First-principles data

We ran DFT-r2SCAN on a neutral Ga vacancy defect (site 2 of 3) in ZnGa₈Al₂ (P4/mmm, No. 123) (cell size N_atoms = 33) and found that its average outward relaxation of the first-neighbor shell around the defect is -0.096 Å and its maximum host-atom displacement is 0.162 Å.
When the (1 0 0) surface plane of CaTi₂WO₈ (C2/m, No. 12) (3.5 Å thick film) is calculated with HISS, the CBM depth below vacuum is 3.84 eV.
We ran DFT-PBEsol on In₃Ga₂Te₅ (I4/mmm, No. 139) and found that its V/N is 27.5 Å^3/atom.
We ran MACE-MPA-0 (machine-learned potential) on IrNi₅ (P6̄2m, No. 189) and found that its C44 is 72.85 GPa, its isotropic Poisson ratio (VRH) is 0.320, its polycrystalline longitudinal elastic wave velocity v_l is 5.475 km/s, its speed of sound (shear waves, polycrystal) is 2.819 km/s and its θ_D from the mean sound velocity is 415.0 K.
When NaLiNb2Se4 (P-3m1) is calculated with DFT-r2SCAN, the conduction-band effective mass is 0.58 m₀.
We ran DD-RSH-CAM on Ca5N2S2 (C2/m) and found that its calculated bandgap energy is 2.91 eV.
When Gd3GaO (C222) is calculated with DFT-PBEsol, the lattice parameter along the a axis is 6.642 Å, the b lattice parameter is 6.645 Å and the unit cell dimension c is 4.696 Å.
When Sb at the Se position in Ba₄SeTe₃ (Cmmm, No. 65) (1 out of 4) is calculated with DSH, the total spin magnetic moment of the cell is 1 Bohr magnetons and the maximum local spin moment is 0.485 Bohr magnetons.